cubic scandium trihydride [Fm-3m, #225]; r²SCAN; K0: 117 GPa [lab value: ScH3 (hexagonal (hcp metal sublattice)): bulk modulus = 103 GPa (pressure derivative 2.6, equation of state fit)]
orthorhombic Ta8MoGa2Sn [Cccm, #66]; PBEsol; K0: 196 GPa
AgNbO3 [C2/m]; r²SCAN; K0: 66 GPa
Hf2BN [Cmcm]; r²SCAN; K0: 231 GPa
monoclinic HfSi2O3N2 [Cm, #8]; r²SCAN; K0: 126 GPa
orthorhombic TaWNi2B2 [Pmn21, #31]; r²SCAN; K0: 313 GPa
YSb3Se6 [Pm]; r²SCAN; K0: 19 GPa
monoclinic Ba6Hf5TiO18 [C2/m, #12]; r²SCAN; K0: 172 GPa
orthorhombic boron sulfide [Imm2, #44]; r²SCAN; K0: 85 GPa
orthorhombic Fe5O6 [Cmc21, #36]; r²SCAN+U; K0: 179 GPa
orthorhombic Co2RhS4 [Imma, #74]; r²SCAN; K0: 106 GPa
monoclinic ZnSi3ON4 [Cc, #9]; r²SCAN; K0: 140 GPa
orthorhombic NiSiSe [Pca21, #29]; r²SCAN+rVV10; K0: 126 GPa
ScAsS [Pnma]; r²SCAN; K0: 54 GPa
rhombohedral Bi2VTe4 [R-3m, #166]; r²SCAN+rVV10; K0: 34 GPa
cubic TlMgBO3 [P213, #198]; r²SCAN; K0: 64 GPa
cubic ErHg2In [Fm-3m, #225]; r²SCAN; K0: 71 GPa
cubic Zn3Ni13O16 [Im-3m, #229]; r²SCAN+U; K0: 209 GPa
InAlN2 [I-42d]; r²SCAN; K0: 173 GPa
monoclinic GaAlSe3 [Cc, #9]; r²SCAN+rVV10; K0: 37 GPa
orthorhombic Ta2V3Ge [Cmcm, #63]; r²SCAN; K0: 203 GPa
BiAsO3 [P21/c]; r²SCAN+D4; K0: 34 GPa
MnPdO4 [P21/c]; r²SCAN+U; K0: 135 GPa
NiPtO2 [Pmna]; r²SCAN+U; K0: 176 GPa
triclinic ordered ZnIn3.75Ga0.25ON4 [P1, #1]; r²SCAN+rVV10; K0: 143 GPa
rhombohedral Ca2Hf3O8 [R-3m, #166]; r²SCAN; K0: 125 GPa
trigonal Mg12Se2S21 [P3, #143]; PBEsol; K0: 62 GPa
pyrochlore-type tungsten trioxide; r²SCAN; K0: 137 GPa [lab value: WO3 (P21/c): bulk modulus = 27 GPa]
PaTa2B3O12 [I41/amd]; r²SCAN; K0: 257 GPa
InAl2Sb3 [Cc]; r²SCAN+rVV10; K0: 54 GPa
trigonal SrHo2Te3 [P-3m1, #164]; r²SCAN; K0: 55 GPa
monoclinic La2Cu2O5 [C2/c, #15]; r²SCAN+U; K0: 146 GPa